Simulation summary

rhombohedral Pt<sub>2</sub>YLa<sub>2</sub> in R-3 was studied in r2SCAN, where its density ρ equals 9.37 g/cm³, its E<sub>hull</sub> (compound itself excluded from the hull) equals 2 meV/atom, its cohesive energy per atom equals 5.76 eV atom⁻¹ and its DOS at the Fermi level equals 0.81 per eV per atom.
Within HSEsol, hexagonal NbAlN<sub>2</sub> in P6<sub>3</sub>/mmc is found to have a magnetization M of 0.00 μ_B/atom.
Within r2SCAN+rVV10, orthorhombic Hg<sub>2</sub>MgS<sub>3</sub> in Imm2 is found to have an atomic volume of 24.5 Å3/atom.
The (001) surface plane of tetragonal BiTa<sub>2</sub> in P4/nmm was studied in r2SCAN, where its surface energy equals 0.10 J m⁻².
Within r2SCAN, hexagonal ZnLaSi in P-6m2 is found to have a density ρ of 5.69 g/cm³, an E<sub>hull</sub> (compound itself excluded from the hull) of -34 meV/atom, a cohesive energy per atom of 4.08 eV atom⁻¹ and a DOS at the Fermi level of 0.61 per eV per atom.
triclinic FeK<sub>6</sub>Si<sub>8</sub> in P-1 was studied in r2SCAN, where its magnetization M equals 0.00 μ_B/atom.
orthorhombic Al<sub>20</sub>Ga<sub>3</sub>Nb<sub>5</sub>Ti<sub>2</sub> in Cmmm was studied in r2SCAN, where its atomic volume equals 15.7 Å3/atom.
orthorhombic B<sub>3</sub>ON<sub>2</sub>F in Pnma was studied in r2SCAN, where its electronic contribution to the dielectric constant from r2SCAN equals 2.93.
Within r2SCAN+rVV10, Cu at an interstitial site (Cu<sub>i</sub>) in tetragonal TiCd<sub>14</sub>Se<sub>16</sub> in P-42m is found to have a partial atomic volume of a single added Cu atom of 5.8 Å3 and a Cu-induced change in net cell magnetic moment (one atom added) of 0.92 μ_B.
Within r2SCAN, orthorhombic LaBaGe<sub>2</sub> in Pmmn is found to have a maximum on-site magnetic moment of 0.14 μ_B, a magnetization of 0.04 T, an absolute value of the spin polarization at E<sub>F</sub> of 24 % and a ferromagnetic stabilization energy relative to the lowest competing magnetic order of 10.4 meV per magnetic atom.
Y<sub>2</sub>C electride was studied in r2SCAN, where its calculated bandgap energy equals 0.00 eV. As measured, it has a band gap of 0 eV (metallic, no gap).
Within optB86b-vdW, orthorhombic HfNH in Pnma is found to have a calculated bandgap energy of 0.98 eV.
The (101) surface plane of orthorhombic PtSi was studied in r2SCAN, where its surface energy equals 1.40 J m⁻².
tetragonal ordered Mg<sub>0.25</sub>Hg<sub>0.75</sub>S in I-42m was studied in r2SCAN+rVV10, where its shear modulus of elasticity equals 15 GPa and its Young's modulus of elasticity equals 40 GPa.
orthorhombic GaO in Pbca was studied in the study of doping limits (r2SCAN, against HSE06's band edges), where its p-type doping limit above the VBM equals -0.11 eV and its n-type doping limit below the conduction band minimum equals -0.56 eV.
Within r2SCAN+rVV10, hexagonal BaLiSb in P6<sub>3</sub>/mmc (elements: metals) is found to have a minimum anti-site pair energy of 2.68 eV.